Calculated properties

Formula	Space group	Method	Formation energy [eV/atom]
Cs4Cr3Br2Cl10	Cm	r2SCAN+U	-1.76